DFT results

## hexagonal AlIrTa (P-62m)
r2SCAN meta-GGA results
N(E) within ~0.4 eV of EF: 0.390 states/eV per atom

## tetragonal Ni3PdSr2As4 (P-4m2), Sb substituting for As (site 3 of 3), 25% Sb-doped
optB86b-vdW results
N(E) within ~0.4 eV of EF: 0.594 states/eV per atom

## tetragonal BiPd6La (P4/mmm), Sn substituting for Bi, 1 out of 4
DFT (PBEsol) results
N(E) within ~0.4 eV of EF: 0.347 states/eV per atom

## orthorhombic Al6Ni2CoRu3 (Amm2), Pd substituting for Ru (next to 8 Al, 2 Co, 1 Ni and 3 Ru), 1 out of 6
r2SCAN meta-GGA results
N(E) within ~0.4 eV of EF: 0.346 states/eV per atom

## Hf4C3S (R-3m), neutral H interstitial, 32-atom cell
r2SCAN-L results
N(E) within ~0.4 eV of EF: 0.252 states/eV per atom

## GaTi2C MAX phase, Ge substituting for C, 1 out of 8
r2SCAN meta-GGA results
N(E) within ~0.4 eV of EF: 0.396 states/eV per atom

## rhombohedral GaCu4P10 (R3m), Co substituting for Cu (6-fold site), 1 out of 8
r2SCAN meta-GGA results
N(E) within ~0.4 eV of EF: 0.261 states/eV per atom
spin polarization P close to the Fermi level: 1.07 %
net μ_spin per cell: 2.816 Bohr magnetons
largest atomic spin magnetic moment: 2.139 Bohr magnetons

## trigonal La2Mg6Si3 (P31m)
HSE12 results
N(E) within ~0.4 eV of EF: 0.130 states/eV per atom

## cubic RuZrBa2O6 (Fm-3m), neutral antisite Zr on the Ba sublattice, simulation box of 30 atoms
DFT-LDA results
N(E) within ~0.4 eV of EF: 0.404 states/eV per atom
spin polarization P close to the Fermi level: -41.11 %
net μ_spin per cell: 3.527 Bohr magnetons
largest atomic spin magnetic moment: 0.969 Bohr magnetons

## monoclinic VWS2Se2 (Pm), neutral antisite vanadium on the W sublattice (site 2 of 2), simulation box of 24 atoms
DFT (PBEsol) results
N(E) within ~0.4 eV of EF: 0.418 states/eV per atom
spin polarization P close to the Fermi level: -13.14 %
net μ_spin per cell: 3.219 Bohr magnetons
largest atomic spin magnetic moment: 0.941 Bohr magnetons

## LaScAl2 (Fm-3m)
BLYP results
N(E) within ~0.4 eV of EF: 0.542 states/eV per atom

## tetragonal VCs2Cl4Br2 (I4/mmm), Rb substituting for Cs, 1 out of 8
DFT (PBEsol) results
N(E) within ~0.4 eV of EF: 0.451 states/eV per atom
spin polarization P close to the Fermi level: 99.16 %
net μ_spin per cell: 4 Bohr magnetons
largest atomic spin magnetic moment: 0.977 Bohr magnetons

## TiIr2In (I4/mmm), Hf substituting for Ti, 20% Hf
DFT (PBEsol) results
N(E) within ~0.4 eV of EF: 0.306 states/eV per atom

## Hf6CoZn2 (P-62m)
r2SCAN meta-GGA results
N(E) within ~0.4 eV of EF: 1.067 states/eV per atom

## Nb8CN3 (P-3m1), neutral N vacancy (site 1 of 2), 48-atom cell
r2SCAN meta-GGA results
N(E) within ~0.4 eV of EF: 0.498 states/eV per atom

## hexagonal SnRhHf (P-62c), neutral antisite Sn on the Rh sublattice (9-fold site), simulation box of 36 atoms
HSE06 hybrid DFT results
N(E) within ~0.4 eV of EF: 0.357 states/eV per atom

## monoclinic Zr2Y2N3 (C2/m)
DFT (PBEsol) results
N(E) within ~0.4 eV of EF: 0.389 states/eV per atom

## double perovskite EuBa2SbO6, Cs substituting for Ba, 1 out of 8
r2SCAN meta-GGA results
N(E) within ~0.4 eV of EF: 0.340 states/eV per atom
spin polarization P close to the Fermi level: 95.22 %
net μ_spin per cell: 23 Bohr magnetons
largest atomic spin magnetic moment: 5.942 Bohr magnetons

## monoclinic Ti3B4 (C2/m), Au substituting for Ti (7-fold site), 1 out of 15
HSE06 hybrid DFT results
N(E) within ~0.4 eV of EF: 0.249 states/eV per atom

## beta1-Cu3Al (Fm-3m), Sc substituting for Al, 1 in 8
DFT (PBEsol) results
N(E) within ~0.4 eV of EF: 0.297 states/eV per atom

## Ca4Ag3Bi (R-3m)
DFT (PBEsol) results
N(E) within ~0.4 eV of EF: 0.530 states/eV per atom
shear modulus (VRH average): 18.40 GPa
aggregate Young's modulus Y (VRH): 47.95 GPa
second-order elastic constant C11: 73.92 GPa
second-order elastic constant C12: 30.15 GPa
second-order elastic constant C13: 26.51 GPa

## rhombohedral AlRh3Ca2 (R-3m)
MS-B86bl results
N(E) within ~0.4 eV of EF: 0.625 states/eV per atom

## tetragonal Zr2Si (I4/mcm), Mo substituting for Si, 1 out of 8
HSE03 results
N(E) within ~0.4 eV of EF: 0.613 states/eV per atom

## hexagonal PdLa2As2 (P6_3/mmc)
r2SCAN+rVV10 results
N(E) within ~0.4 eV of EF: 0.217 states/eV per atom